compound; space group; system; theory; result
BaSnBi₂; No. 63; biaxial ε_∥ = +3%, (100) plane; hybrid DFT (HSE06); N(E) within ~0.2 eV of E_F 0.397 states/eV per atom
TlYbBr3; Pm-3m; on the lattice of CsYbBr3; MACE-MPA-0 (machine-learned potential); "polycrystalline longitudinal sound velocity 2.391 km/s; transverse acoustic velocity v_T in polycrystalline form 1.280 km/s; θ_D^el 126.5 K"